Calculated properties

bare RuAl(110), surface Ru atom (bonded to 6 Al and 4 Ru, and to Al of the adsorbate; level with the adsorbate-free surface's top heavy atom) beside reacted AlMeCl2 (split into CH3AlCl (on Ru) and Cl (on Al and Ru)), coverage 1.00 per nm² by RPBE ΔSCF on r2SCAN+rVV10 geometries (remark: its lab check passed, but had no case like this; other products may be lower) -> core-level Ru 3d5/2 binding-energy shift (relative to the substrate's own line) 0.00 eV